Computed values

Crystal	Symmetry	System	Functional	Result
Al3NiRu	I4mm	neutral aluminum antisite on the nickel site, 25-atom simulation cell	GGA-PBE	density of states within about 0.4 eV of the Fermi energy 0.220 states/eV per atom
In2TeSe	C2/m	-	HSE06@PBE	calculated direct gap E_g,dir 1.202 eV